Simulation summary

When Al3TaTi2 [Pmmm] is calculated with DFT (PBEsol), the room-temperature resistivity is 22.8 μΩ-cm.

We ran r2SCAN+D4 on LuTeH [P-6m2] (remark: doubtful) and found that its CBM effective mass is 0.29 mₑ.

We ran r2SCAN-L on Z-phase CrTaN and found that its electronic DOS in a window of about ±0.2 eV centered on the Fermi energy is 0.365 states/eV per atom.

We ran r2SCAN meta-GGA on IrRhHgGa [F-43m] and found that its electronic DOS in a window of about ±0.2 eV centered on the Fermi energy is 0.336 states/eV per atom and its Fermi-surface average of vF is 6.594 10⁵ m/s.

When IrCoRu2Mo2Si6 [Fmm2] (+1.2% shear strain between [010] and [001]) is calculated with optB86b-vdW, the calculated band gap is 0.00 eV.

When Na4H2O2BrCl [Pm] (-2% uniaxial strain along [010]) is calculated with PET-OMat-S (machine-learned potential), the wavenumber of the lowest-lying optical phonon at the Brillouin zone centre (negative if imaginary) is 68.61 cm^-1.

We ran HSE06 hybrid DFT on MgKPCl6 [P312] (+1.2% biaxial strain in the (10-10) plane) and found that its calculated minimum direct band gap is 4.128 eV.

We ran B1WC on ZnMnSe2 [P-4m2] and found that its largest local spin magnetic moment μ_spin is 4.251 μ_B.